Simulation summary

Crystal  Symmetry  Functional  Result
OsPPo  P21/c  DFT-r2SCAN  net magnetic moment 0.00 μB per atom
orthorhombic Mo19FeSi40  C222  DFT-r2SCAN  bulk modulus 216 GPa
monoclinic CaY6Mn5O18  P21  r2SCAN+U  magnetisation 0.63 T; lead of parallel spins over the best other order 5 meV per magnetic atom
orthorhombic SiB2O5  Pna21  DFT-HSE06  theoretical least direct gap 8.30 eV